Calculated properties

diamond cubic Si, monovacancy adjacent to a Li interstitial, charge +1, spin 1, about C3v symmetry, nucleus: Si with 3 Si at 2.32 to 2.35 Å and 1 Li at 2.48 Å, with the most spin, mean of 3 alike by DFT-HSE06 (remark: the isotropic part lacks core polarization) -> ²⁹Si A-tensor principal component of least magnitude -20.4 MHz, intermediate-magnitude principal value of the ²⁹Si hyperfine tensor -21.1 MHz, ²⁹Si principal hyperfine coupling constant of largest magnitude -93.4 MHz